DFT results

silicon (100)-(2×1) surface, dimer dangling bonds each saturated by one H, reaction Si-H* + B2H6 → Si-B2H5* + H2 (ligand exchange on a hydrogen-ended surface), 1.18 nm² cell by transition-state theory on ωB97M-V//r²SCAN+rVV10 with a CCSD(T) cluster correction (remark: not checked against measurements; other bonds change too) => log10 k (s⁻¹) for barrier crossing from the adsorbed state, 300 °C -0.7, log10 k (s⁻¹) for barrier crossing from the adsorbed state, 400 °C 1.3